First-principles data

r2SCAN + transition-state theory run on interstitial H in amorphous In-Si-Zn oxide (In:Si:Zn = 3:1:2), 145-atom sample no. 1 (remark: a learned potential made the glass; not checked against measurements) finished: H/D diffusivity ratio, D_H/D_D, at 100 °C = 1.1, H/D diffusivity ratio, D_H/D_D, at 200 °C = 1.1, H/D diffusivity ratio, D_H/D_D, at 300 °C = 1.2, H/D diffusivity ratio, D_H/D_D, at 400 °C = 1.2
r2SCAN + transition-state theory run on interstitial H in amorphous In-Ga-Zn-O with an In:Ga:Zn atomic ratio of 2:1:1, structure 7, 171 atoms per cell (remark: a learned potential made the glass; not checked against measurements) finished: H/D diffusivity ratio, D_H/D_D, at 200 °C = 1.2, H/D diffusivity ratio, D_H/D_D, at 300 °C = 1.2, H/D diffusivity ratio, D_H/D_D, at 400 °C = 1.2
r2SCAN + transition-state theory run on interstitial H in amorphous In-Ti oxide (In:Ti = 5:1), 155-atom sample no. 2 (remark: a learned potential made the glass; not checked against measurements) finished: H/D diffusivity ratio, D_H/D_D, at 100 °C = 1.3, H/D diffusivity ratio, D_H/D_D, at 200 °C = 1.4, H/D diffusivity ratio, D_H/D_D, at 300 °C = 1.4, H/D diffusivity ratio, D_H/D_D, at 400 °C = 1.4
r2SCAN + transition-state theory run on H at an interstitial site in amorphous In-W oxide (In:W = 5:1 at. ratio), structure 1, 165 atoms per cell (remark: a learned potential made the glass; not checked against measurements) finished: H/D diffusivity ratio, D_H/D_D, at 100 °C = 1.5, H/D diffusivity ratio, D_H/D_D, at 200 °C = 1.5, H/D diffusivity ratio, D_H/D_D, at 300 °C = 1.5, H/D diffusivity ratio, D_H/D_D, at 400 °C = 1.5
r2SCAN + transition-state theory run on interstitial H in amorphous In-Ga-Zn-O with an In:Ga:Zn atomic ratio of 5:1:3, structure 4, 168 atoms per cell (remark: a learned potential made the glass; not checked against measurements) finished: H/D diffusivity ratio, D_H/D_D, at 100 °C = 2.0, H/D diffusivity ratio, D_H/D_D, at 200 °C = 1.7, H/D diffusivity ratio, D_H/D_D, at 300 °C = 1.6, H/D diffusivity ratio, D_H/D_D, at 400 °C = 1.5